Simulation summary

| crystal | symmetry | functional | near-Fermi-level density of states (DOS, window half-width ≈ 0.4 eV) [states/eV per atom] |
|---|---|---|---|
| BaPd2SnSb | P-1, No. 2 | vdW-DF3-opt1 | 0.520 |